Computed values

Formula  Space group  Case  Method  E_strained − E_unstrained [meV atom⁻¹]  Mean in-plane stress (negative in compression) [GPa]
GaBPSb  P3m1  ε_biax = +4.5% in the (0001) plane, all other strains zero  r²SCAN  52.76  8.880